Computed values

ωB97M-V/SMD//B3LYP-D4 predicts that the second transition state in the aqueous cleavage of the In-As bond of InCl2(H2O)-AsH2 (a cluster model of InAs) by OH⁻ (3 further explicit waters, etchant at 1 mol/L, hydrolysis; at this point: In-As breaks) has an In–As(leaving group) Wiberg bond index of 0.10 and an IAO atomic charge on the departing As atom of 0.13 e.